slab model of the monoclinic Hf0.5Zr0.5O2 (011) surface (P21/c, free-standing, 8 cation layers), Hf and Zr in alternate planes, at -3% biaxial strain, bare
functional: r²SCAN+rVV10
remark: not checked against measurements
mean bond length of O bound to 2 cations (at the face with the higher vacuum level): 1.98 Å
mean Bader charge of O bound to 2 cations (at the face with the higher vacuum level): -1.23 e
mean bond length of O bound to 3 cations (at the face with the higher vacuum level): 2.12 Å
mean Bader charge of O bound to 3 cations (at the face with the higher vacuum level): -1.32 e